## PtPdSi2 (space group No. 11)
DFT (PBEsol) results
electronic density of states near the Fermi level (within about 0.2 eV): 0.237 states/eV per atom

## IrIn(100) slab (space group No. 12), 17.4 Å film
DFT-LDA results
remark: doubtful: the cells may differ in a second way, such as a distortion that only some of them made, so their differences needn't come from the stated change
work function: 4.56 eV

## ordered Sc0.5In0.5N (space group No. 160), C on the N site (site 2 of 8), 1 in 24
r2SCAN meta-GGA results
lattice constant a: 3.252 Å
lattice constant c: 63.17 Å
mean distance between the dopant and its 6 nearest neighbours: 2.297 Å
relative variation of the volume per atom: 0.516 %

## HfPt2O6 (space group P-31m), (10-11) surface, 12.5 Å film
r²SCAN+D3(BJ) results
ionization energy: 6.21 eV

## La3Y5S8 (space group No. 166), neutral S vacancy (next to 3 La and 3 Y), 32-atom cell
DFT (PBEsol) results
electronic density of states near the Fermi level (within about 0.4 eV): 0.490 states/eV per atom

## Cs2Li2ZrSe4 (space group C222)
HSE06 hybrid DFT results
lattice constant a: 6.400 Å
b: 14.40 Å
lattice constant c: 6.379 Å

## BaPdZn2 (space group No. 160)
rev-vdW-DF2 results
remark: doubtful: it includes the strain energy of another functional's geometry
E_f: -0.43 eV/atom

## CaAl2Te4 (space group No. 97)
DFT (PBEsol) results
E_f: -0.74 eV/atom

## Na2AgP (space group No. 63), neutral H in an interstitial position, 32-atom cell
r²SCAN+D4 results
theoretical maximum gap around the Fermi energy: 0.898 eV
theoretical E_LUMO − E_HOMO: 0.000 eV

## MoW2Pt6Cu3 (space group Cmmm)
DFT (PBEsol) results
V/N: 14.1 Å³/atom

## FeCo2Al3(101) slab (space group No. 123), 8.0 Å film
DFT (PBEsol) results
net magnetic moment μ: 0.34 μB/atom

## TiV5Sn2O2 (space group Amm2)
r2SCAN meta-GGA results
E_f: -0.87 eV/atom

## BaNbRhAs2(100) slab (space group No. 119), 10.2 Å film
WC results
work function: 3.41 eV

## SnPb2TeO4Br2 (space group Amm2)
MS2 results
remark: doubtful: it includes the strain energy of another functional's geometry
ΔE_mix vs. Amm2 Pb3TeO4Br2 and Amm2 Sn3TeO4Br2: -23.31 meV/atom

## Hf2MnRh(110) slab (space group No. 123), 4.5 Å film
r2SCAN meta-GGA results
remark: doubtful
specific surface energy: 1.88 J m-2

## Ba2CaLa3Ge3Sn3 (space group No. 5)
r2SCAN meta-GGA results
V/N: 31.4 Å³/atom